DFT results

r2SCAN meta-GGA gives B2 RuTi an electrical resistivity due to phonon scattering at room temperature in the direction of highest conductivity, calculated with r²SCAN of 5.21 micro-ohm cm, a ρ_max/ρ_min over crystal directions in r2SCAN of 1, an electrical resistivity due to phonon scattering at 77 K, calculated with Ziman's formula and the r2SCAN functional of 0.47 micro-ohm cm, a phonon-limited temperature coefficient of resistivity α (r2SCAN, 300 K) of 0.40 % per K, a τ_Drude (300 K, r2SCAN) of 42.0 fs and a r2SCAN plasma frequency of 4.73 eV. r2SCAN meta-GGA gives ordered LiMg0.5Hg0.5 (Fm-3m, cubic) an electrical resistivity due to phonon scattering at room temperature in the direction of highest conductivity, calculated with r²SCAN of 10.42 micro-ohm cm, a ρ_max/ρ_min over crystal directions in r2SCAN of 1, a phonon contribution to the electrical resistivity at 77 K (Ziman formula) of 1.92 micro-ohm cm, a phonon-limited temperature coefficient of resistivity α (r2SCAN, 300 K) of 0.36 % per K, a τ_Drude (300 K, r2SCAN) of 8.5 fs and a r2SCAN plasma frequency of 7.41 eV. r2SCAN meta-GGA predicts that L12 Rh3Th has an electrical resistivity due to phonon scattering at room temperature in the direction of highest conductivity, calculated with r²SCAN of 12.63 micro-ohm cm, a ρ_max/ρ_min over crystal directions in r2SCAN of 1, an electrical resistivity due to phonon scattering at 77 K, calculated with Ziman's formula and the r2SCAN functional of 2.26 micro-ohm cm, a phonon-limited temperature coefficient of resistivity α (r2SCAN, 300 K) of 0.35 % per K, a τ_Drude (300 K, r2SCAN) of 11.5 fs and a r2SCAN plasma frequency of 5.80 eV. r2SCAN meta-GGA gives L12 YPt3 (Pm-3m) an electrical resistivity due to phonon scattering at room temperature in the direction of highest conductivity, calculated with r²SCAN of 14.44 micro-ohm cm, a ρ_max/ρ_min over crystal directions in r2SCAN of 1, an electrical resistivity due to phonon scattering at 77 K, calculated with Ziman's formula and the r2SCAN functional of 2.85 micro-ohm cm, a phonon-limited temperature coefficient of resistivity α (r2SCAN, 300 K) of 0.35 % per K, an electron mean free time in the Drude model at room temperature of 13.4 fs and a r2SCAN plasma frequency of 5.04 eV. r2SCAN meta-GGA gives CdNTi3 (Pm-3m, cubic) an electrical resistivity due to phonon scattering at room temperature in the direction of highest conductivity, calculated with r²SCAN of 55.32 micro-ohm cm, a ρ_max/ρ_min over crystal directions in r2SCAN of 1, an electrical resistivity due to phonon scattering at 77 K, calculated with Ziman's formula and the r2SCAN functional of 6.61 micro-ohm cm, a phonon-limited temperature coefficient of resistivity α (r2SCAN, 300 K) of 0.389 % per K, a τ_Drude (300 K, r2SCAN) of 10.7 fs and a r2SCAN plasma frequency of 2.88 eV. r2SCAN meta-GGA predicts that CaSiZn (P6_3/mmc, hexagonal) has an electrical resistivity due to phonon scattering at room temperature in the direction of highest conductivity, calculated with r²SCAN of 67.25 micro-ohm cm, a ρ_max/ρ_min over crystal directions in r2SCAN of 1.88, an electrical resistivity due to phonon scattering at 77 K, calculated with Ziman's formula and the r2SCAN functional of 10.64 micro-ohm cm, a phonon-limited temperature coefficient of resistivity α (r2SCAN, 300 K) of 0.37 % per K, a τ_Drude (300 K, r2SCAN) of 27.3 fs and a r2SCAN plasma frequency of 1.50 eV. r2SCAN meta-GGA predicts that AlNbTi (P6_3/mmc, hexagonal) has an electrical resistivity due to phonon scattering at room temperature in the direction of highest conductivity, calculated with r²SCAN of 21.25 micro-ohm cm, a ρ_max/ρ_min over crystal directions in r2SCAN of 1.55, an electrical resistivity due to phonon scattering at 77 K, calculated with Ziman's formula and the r2SCAN functional of 3.17 micro-ohm cm, a phonon-limited temperature coefficient of resistivity α (r2SCAN, 300 K) of 0.382 % per K, a τ_Drude (300 K, r2SCAN) of 17.1 fs and a r2SCAN plasma frequency of 3.21 eV. r2SCAN meta-GGA predicts that Ti2TlC (P63/mmc) has an electrical resistivity due to phonon scattering at room temperature in the direction of highest conductivity, calculated with r²SCAN of 8.95 micro-ohm cm. r2SCAN meta-GGA predicts that Y2InH2 (I4/mmm) has an electrical resistivity due to phonon scattering at room temperature in the direction of highest conductivity, calculated with r²SCAN of 20.34 micro-ohm cm, a ρ_max/ρ_min over crystal directions in r2SCAN of 1.68, an electrical resistivity due to phonon scattering at 77 K, calculated with Ziman's formula and the r2SCAN functional of 4.48 micro-ohm cm, a phonon-limited temperature coefficient of resistivity α (r2SCAN, 300 K) of 0.371 % per K, an electron mean free time in the Drude model at room temperature of 14.1 fs and a r2SCAN plasma frequency of 3.84 eV. r2SCAN meta-GGA predicts that As2LiNi2Y (P-3m1, trigonal) has an electrical resistivity due to phonon scattering at room temperature in the direction of highest conductivity, calculated with r²SCAN of 19.28 micro-ohm cm. r2SCAN meta-GGA predicts that CoNi2Be2Si2 (R-3m) has an electrical resistivity due to phonon scattering at room temperature in the direction of highest conductivity, calculated with r²SCAN of 4.71 micro-ohm cm, a ρ_max/ρ_min over crystal directions in r2SCAN of 1.59, an electrical resistivity due to phonon scattering at 77 K, calculated with Ziman's formula and the r2SCAN functional of 0.35 micro-ohm cm, a temperature coefficient of the phonon-limited resistivity at room temperature of 0.45 % per K, a τ_Drude (300 K, r2SCAN) of 43.7 fs and a r2SCAN plasma frequency of 4.56 eV. r2SCAN meta-GGA gives hexagonal B2Ti an electrical resistivity due to phonon scattering at room temperature in the direction of highest conductivity, calculated with r²SCAN of 6.21 micro-ohm cm, a ρ_max/ρ_min over crystal directions in r2SCAN of 1.28, an electrical resistivity due to phonon scattering at 77 K, calculated with Ziman's formula and the r2SCAN functional of 0.18 micro-ohm cm, a phonon-limited temperature coefficient of resistivity α (r2SCAN, 300 K) of 0.55 % per K, an electron mean free time in the Drude model at room temperature of 51.6 fs and a r2SCAN plasma frequency of 3.76 eV.